HSE06 on r2SCAN+rVV10 geometries gives N,F-codoped polar orthorhombic Hf0.5Zr0.5O2 (Pca2_1) with N on 3.12% and F on 3.12% of the anion sites (fully relaxed Hf16Zr16O60N2F2 supercell, one special quasi-random structure) (remark: not checked against measurements) a computed band-gap energy (counting any defect levels) of 5.30 eV.

HSE06 on r2SCAN+rVV10 geometries gives Y- and Ta-codoped o-Hf0.5Zr0.5O2 (Pca2₁), Y at 6.25% and Ta at 6.25% of the cation sublattice (-2% biaxial strain relative to the polar phase's (001) plane, lowest-energy orientation for this phase, one Hf14Zr14Y2Ta2O64 SQS cell) (remark: not checked against measurements) a computed band-gap energy (counting any defect levels) of 5.32 eV.